{"formula": "Ta3Mo", "sg": "C2/m, No. 12", "case": "(100) face, film thickness 9.2 Å", "xc": "DFT (PBEsol)", "workfunction [eV]": 4.74}
{"formula": "Co2AlSi2", "sg": "P-3m1", "case": "Sb substituting for Co, 1 in 12", "xc": "r²SCAN-L", "density of electronic states g(E) within roughly 0.4 eV on either side of the Fermi level [states/eV per atom]": 0.282}
{"formula": "Mn2ZnC", "sg": "P6_3/mmc, No. 194", "case": "N_C, 12.5% N substitution", "xc": "hybrid DFT (HSE06)", "total spin magnetic moment of the cell [μ_B]": 41.8, "highest spin magnetic moment among all atomic sites [μ_B]": 2.949}
{"formula": "PbSnS2", "sg": "R-3m", "case": "neutral Sn vacancy, 32-atom cell, from the pure elements", "xc": "DFT (PBEsol)", "defect formation enthalpy ΔHf [eV]": 1.19}
{"formula": "hexagonal BTO", "case": "substitutional vanadium impurity at the Ti site (site 1 of 2), 1 in every 6 substituted", "xc": "DFT (PBEsol)", "remark": "doubtful: the cell's symmetry or starting geometry may have kept it from a lower structure", "calculated maximum bandgap in the neighbourhood of the Fermi energy [eV]": 1.215, "calculated ε(lowest unoccupied) − ε(highest occupied) [eV]": 0.000, "observed": "undoped BaTiO3 (tetragonal, P4mm): band gap 3.3 eV"}
{"formula": "BaAuSbSe3", "sg": "P2_1/m, No. 11", "case": "(010) face, film thickness 6.1 Å", "xc": "r²SCAN+SOC", "valence band maximum below the vacuum level [eV]": 4.78}
{"formula": "ordered Cd0.75Zn0.125Hg0.125S0.75Te0.25", "sg": "P1, No. 1", "xc": "Stillinger-Weber (force field)", "K0 [GPa]": 60}
{"formula": "TiNi2Al5", "sg": "I4/mmm, No. 139", "case": "neutral Vac_Al (13-fold site), cell size N_atoms = 32", "xc": "DFT (PBEsol)", "density of electronic states g(E) within roughly 0.4 eV on either side of the Fermi level [states/eV per atom]": 0.429}
{"formula": "Co4PtNi15", "sg": "P4/mmm, No. 123", "xc": "hybrid DFT (HSE06)", "density of electronic states g(E) within roughly 0.4 eV on either side of the Fermi level [states/eV per atom]": 0.372, "spin polarization P close to the Fermi level [%]": -42.99, "highest spin magnetic moment among all atomic sites [μ_B]": 2.320}
{"formula": "MnCo3Al4", "sg": "P4/mmm, No. 123", "xc": "DFT (PBEsol)", "density of electronic states g(E) within roughly 0.2 eV on either side of the Fermi level [states/eV per atom]": 0.479, "spin polarization P close to the Fermi level [%]": -18.18, "arithmetic mean of the Voigt and Reuss shear moduli [GPa]": 112.8, "Young's modulus (Voigt–Reuss–Hill average) [GPa]": 279.6, "elastic modulus C11 [GPa]": 303.1, "elastic modulus C12 [GPa]": 119.3}
{"formula": "Y2Zn6Ge3", "sg": "P31m, No. 157", "case": "neutral Ge_i, vs. pure elements, 33 atoms/cell", "xc": "DFT (LDA)", "remark": "doubtful: it includes the strain energy of another functional's geometry", "defect formation enthalpy ΔHf [eV]": 1.93}
{"formula": "Mn3Fe3Sn2", "sg": "Pm, No. 6", "xc": "DFT (PBEsol)", "average nearest-neighbor distance around Mn (CN = 12) [Å]": 2.638, "average nearest-neighbor distance around Fe (CN = 12) [Å]": 2.638}